DFT results

We ran r2SCAN on Sn2GaLa3 (Pnma, orthorhombic) and found that its N(EF) including spin-orbit coupling is 0.49 per eV per atom.
We ran r2SCAN on Rh3Hf (Pm-3m, cubic) and found that its N(EF) including spin-orbit coupling is 0.82 per eV per atom and its cohesive energy with SOC is 6.23 eV atom⁻¹.
When TiTaP (Pnma) is calculated with r2SCAN, the N(EF) including spin-orbit coupling is 0.44 per eV per atom and the cohesive energy with SOC is 6.19 eV atom⁻¹.
We ran r2SCAN on SnAuPd2 (Fm-3m, cubic) and found that its N(EF) including spin-orbit coupling is 0.37 per eV per atom.
We ran r2SCAN on SnGaPt6Ba2 (C2/m, monoclinic) and found that its N(EF) including spin-orbit coupling is 0.36 per eV per atom.
We ran r2SCAN on Hf (P63/mmc) and found that its N(EF) including spin-orbit coupling is 1.04 per eV per atom and its cohesive energy with SOC is 5.97 eV atom⁻¹. As measured, Hf (α, A3, P63/mmc) has a cohesive energy of 148 kcal/mol (heat of sublimation at 298 K).
When Sn2GaLa6 (P-62m, hexagonal) is calculated with r2SCAN, the N(EF) including spin-orbit coupling is 0.70 per eV per atom.
When Sr2SbAs2 (P4/mbm, tetragonal) is calculated with r²SCAN+rVV10, the N(EF) including spin-orbit coupling is 0.57 per eV per atom.